Computed values

Task: estimate the r²SCAN result for tetragonal InBi3Te4 [I4/mmm].
Answer: lattice constant a 6.471 Å and lattice constant c 12.76 Å

Task: estimate the GGA-PBEsol result for a (010) film of TaRu (~10 Å thick).
Answer: density of states within about 0.2 eV of the Fermi level 0.895 states/eV per atom

Q: What does GGA-PBEsol give for a (110) film of CeC2 (about 10 Å thick, with La for the outermost Ce)?
A: The work function is 2.71 eV.

Task: estimate the LDA result for orthorhombic RhCoNi4Al6 [Pmm2].
Answer: density of states within about 0.4 eV of the Fermi level 0.520 states/eV per atom and largest spin moment on one atom 0.020 μB